Calculated properties

formula & symmetry & system & functional & remark & result \\
\hline
gas-phase dissociation TaEtCl2⁻ → TaCl2 + C2H5⁻ & - & - & ωB97M-V//ωB97X-D3(BJ) & not checked against measurements; a ground state's spin is unsure & dissociation energy (T = 0 K) 4.28 eV \\
V_O near the a-HfO$_2$/a-In$_2$O$_3$ interface & - & distance to interface 1 = 1.3 Å, in a-In$_2$O$_3$, nearest neighbors 1 × Hf, 3 × In & r²SCAN & one site in one model; shallow levels aren't counted; a nearby site is lower; a lower state of another sort isn't counted; a lower structure may be missing & lowest-formation-energy charge state across the whole amorphous In$_2$O$_3$ band gap 2 e \\
slab model of the orthorhombic Pca21 ZrO$_2$ (011) surface (free-standing, 7 cation layers) & - & bare slab, polar direction along c & LDA on r2SCAN+rVV10 geometries & not checked against measurements & parent-crystal ΔE vs. bulk monoclinic (P21/c) 40.1 meV per cation \\
antipolar orthorhombic (Pbca) HfO2 with La on 6.25% of the cation sites, Ce on 3.12% of the cation sites and compensating vacancies on 1.56% of the O sites & - & stress-free, one quasi-random Hf29La2CeO63 cell & LDA & not checked against measurements & shortest axis of the pseudocubic unit cell 4.993 Å; length of the middle pseudocubic axis 5.069 Å; largest of the three pseudocubic cell lengths 5.208 Å \\
bare W(110) slab & - & F atom (bonded to C, and to W of the surface) of intact adsorbed hexafluoroacetylacetone (enol), adsorbed at a surface density of 0.88 × 10¹⁴ per cm² & r2SCAN ΔSCF on r2SCAN+rVV10 geometries & not checked against measurements & core-level F 1s binding-energy shift (relative to F bonded to C in gaseous Hhfac, 1.34 Å from its heavy neighbour, after adding the adsorbate-free surface's work function) -2.29 eV; initial-state part of the F 1s shift (relative to F bonded to C in gaseous Hhfac, 1.34 Å from its heavy neighbour, after adding the adsorbate-free surface's work function) 0.40 eV; final-state (screening) part of the F 1s shift (relative to F bonded to C in gaseous Hhfac, 1.34 Å from its heavy neighbour, after adding the adsorbate-free surface's work function) -2.69 eV \\
antipolar orthorhombic (Pbca) Hf0.5Zr0.5O2 with Si on 6.25% of the cation sites & - & clamped to the polar phase's (111) plane at +3% biaxial strain, in its own lowest orientation, one quasi-random Hf15Zr15Si2O64 cell & HSE06 on r2SCAN+rVV10 geometries & not checked against measurements & relative phase energy with the monoclinic film taken as zero 93.9 meV per formula unit \\
bare, unpassivated ($\bar{1}$11) surface of the monoclinic polymorph of HfO$_2$ & - & C atom (bonded to 3 H and C) of intact adsorbed EtSH, adsorbed at a surface density of 0.76 × 10¹⁴ per cm² & HSE06 ΔSCF on r2SCAN+rVV10 geometries & its lab check passed, but had no case like this; at best metastable, as a reacted form is lower & C 1s BE (vs. E$_{vac}$ of the adsorbate-free surface, one-point calibration to experiment) 290.24 eV \\
amorphous In-Ga-Zn oxide (In:Ga:Zn = 3:2:1) & - & O atom (neighbours Zn at 2.06 Å (which has 5 O), In at 2.15 Å (5 O), In at 2.16 Å (6 O), In at 2.24 Å (6 O); 2.68 Å from the defect) at interstitial H (charge -1; as H on metal; nearest metals In at 1.9 Å, In at 1.9 Å, Zn at 2.7 Å, In at 3.2 Å and In at 3.3 Å) & r2SCAN ΔSCF & not checked against measurements; a learned potential made the glass; usually not the lowest form at this charge; without the cell's charged background, about 0.2 eV higher per unit of positive charge & E$_B$(O 1s) − ⟨E$_B$(O 1s, defect-free film)⟩ -0.84 eV \\
the first transition state in the aqueous cleavage of the Si-Si bond of Si(SiH3)(OH)2-SiH3 (a cluster model of silicon) by water (helped by H3PO4) & - & 3 further explicit waters, etchant at 1 mol/L, direct path with no adduct; at this point: Si-O forms, Si-Si breaks and H transfer & B3LYP-D4/C-PCM & - & length of the Si–Si bond to the leaving group 3.209 Å; magnitude of the imaginary frequency ν‡ 66 cm^-1; d(Si–O) of the forming bond 1.692 Å; ∠(forming bond, bond to LG) 175 deg \\
an O vacancy with added 2 H near the interface of HfO2 on Si(001) & - & 0.3 Å into the amorphous HfO2 from interface 1, the upper (001) face of Si against HfO2 & r²SCAN & one site in one model; the defect moves or rebonds away from this site; a nearby site is lower; the passivant doesn't stay bonded at the defect; its depth differs with its charge; not checked against measurements & binding energy (positive if bound) relative to 2 free H atoms (Fermi level at the VBM of Si) 5.95 eV \\
c-C(CHCH$_3$)CHCHCHCHCH/Mo(110) & - & - & RPBE//rev-vdW-DF2 & the same calculation in rev-vdW-DF2 missed its lab check & ΔE$_{form}$ (ref. CH$_4$(g) and H$_2$(g)) 7.95 eV \\
binding of the H$_3$SiO$_4$⁻ anion to [Al(H$_3$SiO$_4$)(H$_2$O)$_5$]²⁺ yielding [Al(H$_3$SiO$_4$)$_2$(H$_2$O)$_4$]⁺ + H$_2$O in water & - & ligand, in any protonation state: silicate & DLPNO-CCSD(T)/CBS//B3LYP-D4 plus ωB97M-V/SMD solvation with no outer waters & the same calculation in ωB97M-V/SMD missed its lab check; the method's mean absolute error on like measurements is 9.5 log units & common logarithm of the equilibrium binding constant at 25 °C 17.2 \\
monoclinic HfO2(010) between Pt(111) electrodes & - & O atom (bonded to 4 Hf at 2.13 to 2.31 Å; 4.2 Å into the monoclinic HfO2(010) from the electrode's outer plane) in a stack & PBEsol ΔSCF on r2SCAN geometries & atoms' shifts narrowly missed their lab check; one small model of the interface; the oxide's binding energies are probably too high & O 1s XPS peak position in binding energy (E$_F$ = 0, calibrated to one measured peak) 530.38 eV \\
a-InGaZnO (In:Ga:Zn = 2:3:1) & - & Zn atom (bonded to 4 O; 3.48 Å from the defect) at an O vacancy (charge 0; the missing O was bonded to 1 In and 2 Ga; nearest metals In at 1.4 Å, Ga at 2.0 Å, Ga at 2.5 Å, Zn at 3.5 Å and Ga at 3.5 Å) & r²SCAN & such values missed their lab check; a learned potential made the glass & ⁶⁷Zn NQCC (C_Q) 27.9 MHz; η$_Q$ 0.43 \\
Ti4P3 & I-43d & - & rev-vdW-DF2 & not checked against measurements & harmonic Gibbs free energy of formation at 200 °C from solid Ti and black phosphorus -1.185 eV/atom; harmonic Gibbs free energy of formation at 300 °C from solid Ti and black phosphorus -1.180 eV/atom; harmonic Gibbs free energy of formation at 400 °C from solid Ti and black phosphorus -1.175 eV/atom \\
tantalum & Im$\bar{3}$m, no. 229 & C atoms randomly occupying interstitial sites, 3.0 defects per 100 lattice sites, static lattice, directionally averaged & LDA + Kubo-Greenwood on PBEsol geometries & not checked against measurements & residual resistivity ρ$_0$ 15.1 μΩ-cm; residual electrical resistivity normalized by defect concentration 5.0 μΩ cm per % of sites \\